Simulation summary

Compound  Theory  Remark  DC dielectric constant
amorphous (La2O3)0.47(HfO2)0.288(MgO)0.197(Al2O3)0.045  r2SCAN  a learned potential made the glass  21.8